First-principles data

Within r2SCAN, Al3Ge2Mg3Ni (P-62m) is found to have an average atomic basin volume of magnesium from Bader analysis of 6.1 Å^3, an average atomic basin volume of nickel from Bader analysis of 30.6 Å^3, an average atomic basin volume of aluminum from Bader analysis of 10.9 Å^3 and an average atomic basin volume of germanium from Bader analysis of 34.8 Å^3.
Within r2SCAN, Al7Sr8 (P213) is found to have an average atomic basin volume of strontium from Bader analysis of 25.7 Å^3 and an average atomic basin volume of aluminum from Bader analysis of 44.6 Å^3.
Within r2SCAN, Ag3Sc2Zn4 (P-3m1) is found to have an average atomic basin volume of scandium from Bader analysis of 11.5 Å^3, an average atomic basin volume of silver from Bader analysis of 20.2 Å^3 and an average atomic basin volume of zinc from Bader analysis of 16.5 Å^3.
Within r2SCAN+U, β-MnO2 is found to have an average atomic basin volume of manganese from Bader analysis of 6.5 Å^3 and an average atomic basin volume of oxygen from Bader analysis of 10.6 Å^3.
YbPuSi2O7 (C2) was studied in r2SCAN+U, where its average atomic basin volume of ytterbium from Bader analysis equals 13.3 Å^3, its average atomic basin volume of plutonium from Bader analysis equals 18.4 Å^3, its average atomic basin volume of silicon from Bader analysis equals 2.8 Å^3 and its average atomic basin volume of oxygen from Bader analysis equals 15.6 Å^3.
AgMg3Y2 (Pmm2) was studied in r2SCAN, where its average atomic basin volume of yttrium from Bader analysis equals 21.6 Å^3, its average atomic basin volume of magnesium from Bader analysis equals 17.8 Å^3 and its average atomic basin volume of silver from Bader analysis equals 38.9 Å^3.
KBiPo2 (R-3m) was studied in r2SCAN+rVV10, where its average atomic basin volume of potassium from Bader analysis equals 23.4 Å^3, its average atomic basin volume of bismuth from Bader analysis equals 28.8 Å^3 and its average atomic basin volume of polonium from Bader analysis equals 51.8 Å^3.
Al2Ni2Pd (P4/mbm) was studied in r2SCAN, where its average atomic basin volume of nickel from Bader analysis equals 16.9 Å^3, its average atomic basin volume of palladium from Bader analysis equals 17.6 Å^3 and its average atomic basin volume of aluminum from Bader analysis equals 5.8 Å^3.
IrRuSc4 (P4/mmm) was studied in r2SCAN, where its average atomic basin volume of scandium from Bader analysis equals 14.5 Å^3, its average atomic basin volume of ruthenium from Bader analysis equals 31.1 Å^3 and its average atomic basin volume of iridium from Bader analysis equals 32.4 Å^3.
Within r2SCAN, Fr3ZnF6 (Fm-3m) is found to have an average atomic basin volume of francium from Bader analysis of 38.0 Å^3, an average atomic basin volume of zinc from Bader analysis of 7.5 Å^3 and an average atomic basin volume of fluorine from Bader analysis of 15.8 Å^3.
AlHf2Si (Amm2) was studied in r2SCAN, where its average atomic basin volume of hafnium from Bader analysis equals 16.2 Å^3, its average atomic basin volume of aluminum from Bader analysis equals 14.9 Å^3 and its average atomic basin volume of silicon from Bader analysis equals 24.6 Å^3.
Rh5Ta4Zn (P4/mmm) was studied in r2SCAN, where its average atomic basin volume of tantalum from Bader analysis equals 13.7 Å^3, its average atomic basin volume of rhodium from Bader analysis equals 17.3 Å^3 and its average atomic basin volume of zinc from Bader analysis equals 10.9 Å^3.
GeKNaO3 (Pna21) was studied in r2SCAN, where its average atomic basin volume of potassium from Bader analysis equals 19.1 Å^3, its average atomic basin volume of sodium from Bader analysis equals 8.5 Å^3, its average atomic basin volume of germanium from Bader analysis equals 8.1 Å^3 and its average atomic basin volume of oxygen from Bader analysis equals 17.2 Å^3.
Within r2SCAN+U, Cu2O5Ru (C2/m) is found to have an average atomic basin volume of copper from Bader analysis of 9.8 Å^3, an average atomic basin volume of ruthenium from Bader analysis of 12.5 Å^3 and an average atomic basin volume of oxygen from Bader analysis of 14.4 Å^3.
Ba2NaO (Cmme) was studied in r2SCAN+rVV10, where its average atomic basin volume of sodium from Bader analysis equals 63.8 Å^3, its average atomic basin volume of barium from Bader analysis equals 47.0 Å^3 and its average atomic basin volume of oxygen from Bader analysis equals 19.7 Å^3.
BaGa2O7Sb2 (R32) was studied in r2SCAN, where its average atomic basin volume of barium from Bader analysis equals 26.6 Å^3, its average atomic basin volume of gallium from Bader analysis equals 8.9 Å^3, its average atomic basin volume of antimony from Bader analysis equals 24.8 Å^3 and its average atomic basin volume of oxygen from Bader analysis equals 17.6 Å^3.
Within r2SCAN, AsF6K (R-3) is found to have an average atomic basin volume of potassium from Bader analysis of 19.3 Å^3, an average atomic basin volume of arsenic from Bader analysis of 5.0 Å^3 and an average atomic basin volume of fluorine from Bader analysis of 14.3 Å^3.
Within r2SCAN, Ca5Pt3 (P63/mcm) is found to have an average atomic basin volume of calcium from Bader analysis of 15.2 Å^3 and an average atomic basin volume of platinum from Bader analysis of 41.1 Å^3.
Within r2SCAN, AgPt6Zn10 (P-31m) is found to have an average atomic basin volume of platinum from Bader analysis of 20.1 Å^3, an average atomic basin volume of silver from Bader analysis of 16.7 Å^3 and an average atomic basin volume of zinc from Bader analysis of 11.5 Å^3.
K2MoO6P (Fmm2) was studied in r2SCAN+U, where its average atomic basin volume of potassium from Bader analysis equals 18.5 Å^3, its average atomic basin volume of molybdenum from Bader analysis equals 10.4 Å^3, its average atomic basin volume of phosphorus from Bader analysis equals 2.8 Å^3 and its average atomic basin volume of oxygen from Bader analysis equals 15.3 Å^3.
Within r2SCAN+rVV10, RbOsCl2F6 (Pmmn) is found to have an average atomic basin volume of rubidium from Bader analysis of 26.2 Å^3, an average atomic basin volume of osmium from Bader analysis of 10.5 Å^3, an average atomic basin volume of chlorine from Bader analysis of 28.1 Å^3 and an average atomic basin volume of fluorine from Bader analysis of 16.4 Å^3.
Within r2SCAN+rVV10, MgTe8Zr4 (C2/m) is found to have an average atomic basin volume of magnesium from Bader analysis of 6.3 Å^3, an average atomic basin volume of zirconium from Bader analysis of 15.4 Å^3 and an average atomic basin volume of tellurium from Bader analysis of 39.3 Å^3.
Al3Y2 (Cmce) was studied in r2SCAN, where its average atomic basin volume of yttrium from Bader analysis equals 18.2 Å^3 and its average atomic basin volume of aluminum from Bader analysis equals 25.8 Å^3.
Within r2SCAN, LiO8 (R-3m) is found to have an average atomic basin volume of lithium from Bader analysis of 3.1 Å^3 and an average atomic basin volume of oxygen from Bader analysis of 13.3 Å^3.
As3Sc4Te (Cmmm) was studied in r2SCAN, where its average atomic basin volume of scandium from Bader analysis equals 11.4 Å^3, its average atomic basin volume of arsenic from Bader analysis equals 31.0 Å^3 and its average atomic basin volume of tellurium from Bader analysis equals 34.9 Å^3.
Within r2SCAN, CoSc2Zr (Imm2) is found to have an average atomic basin volume of scandium from Bader analysis of 13.5 Å^3, an average atomic basin volume of zirconium from Bader analysis of 25.6 Å^3 and an average atomic basin volume of cobalt from Bader analysis of 26.8 Å^3.
Within r2SCAN, BaLiLuS3 (Cmcm) is found to have an average atomic basin volume of lithium from Bader analysis of 3.2 Å^3, an average atomic basin volume of barium from Bader analysis of 26.3 Å^3, an average atomic basin volume of lutetium from Bader analysis of 13.9 Å^3 and an average atomic basin volume of sulfur from Bader analysis of 31.3 Å^3.
Within r2SCAN+rVV10, BiNaPo2 (R-3m) is found to have an average atomic basin volume of sodium from Bader analysis of 10.6 Å^3, an average atomic basin volume of bismuth from Bader analysis of 28.4 Å^3 and an average atomic basin volume of polonium from Bader analysis of 49.7 Å^3.
Cl6InNaTh (P-31c) was studied in r2SCAN+rVV10, where its average atomic basin volume of sodium from Bader analysis equals 9.1 Å^3, its average atomic basin volume of indium from Bader analysis equals 31.4 Å^3, its average atomic basin volume of thorium from Bader analysis equals 20.2 Å^3 and its average atomic basin volume of chlorine from Bader analysis equals 36.2 Å^3.
Within r2SCAN, CuGe4Pd3Sr2 (P-4m2) is found to have an average atomic basin volume of strontium from Bader analysis of 18.2 Å^3, an average atomic basin volume of palladium from Bader analysis of 20.7 Å^3, an average atomic basin volume of copper from Bader analysis of 15.8 Å^3 and an average atomic basin volume of germanium from Bader analysis of 20.4 Å^3.
BLaNi4 (P6/mmm) was studied in r2SCAN, where its average atomic basin volume of lanthanum from Bader analysis equals 18.8 Å^3, its average atomic basin volume of nickel from Bader analysis equals 12.6 Å^3 and its average atomic basin volume of boron from Bader analysis equals 7.9 Å^3.
Within r2SCAN, H4MnN2O4S (Pccn) is found to have an average atomic basin volume of manganese from Bader analysis of 10.2 Å^3, an average atomic basin volume of nitrogen from Bader analysis of 12.3 Å^3, an average atomic basin volume of hydrogen from Bader analysis of 3.2 Å^3, an average atomic basin volume of sulfur from Bader analysis of 3.5 Å^3 and an average atomic basin volume of oxygen from Bader analysis of 15.6 Å^3.